First-principles data

compound & space group & system & method & remark & result \\
\hline
a-InGaZnO (In:Ga:Zn = 2:1:3) & - & O atom (bonded to 1 In, 1 Ga and 1 Zn; 3.76 Å from the defect) at interstitial H (charge +1; as a hydroxyl; nearest metals Zn at 2.4 Å, In at 2.7 Å, In at 2.7 Å, Zn at 2.9 Å and Zn at 3.0 Å) & HSE06 on r2SCAN geometries & such values missed their lab check; a learned potential made the glass & C_Q(¹⁷O) 5.35 MHz \\
3C-silicon carbide & F-43m & Si self-interstitial (Si(i)), net spin 1 μB at charge +1 and 0 μB at charge 0 & HISS & one charge is never the lowest (negative U); such values missed their lab check & vertical transition energy for radiative electron capture, initial charge state +1 0.52 eV; vertical absorption energy for exciting an electron from the defect at charge 0 to the conduction band 1.22 eV; photon energy of vertical emission on hole capture at charge 0, if radiative 1.54 eV; E_opt (vertical), hole photoionization to the valence band from charge +1 2.23 eV \\